Simulation summary

| compound | symmetry | system | theory | result |
|---|---|---|---|---|
| Li3AlH6 (trilithium hexahydroaluminate) | R-3, No. 148 | - | DFT-HSE06 | calculated VBM–CBM gap 4.68 eV |
| TaGa2 | Pnma, No. 62 | (012) surface plane | DFT-r2SCAN | E_vac − EF 4.39 eV |
| MnPd2 | Pnma, No. 62 | - | DFT-r2SCAN | volume 14.9 Å³ per atom |
| Y2CuGe4O12 | P-1, No. 2 | - | DFT-HSE06 | calculated Eg (direct) 4.60 eV |